Within TM, Ga substituting for Sn in Mg3Au4Sn (Im-3m) (1 in 4) is found to have a density of electronic states g(E) within roughly 0.4 eV on either side of the Fermi level of 0.288 states/eV per atom.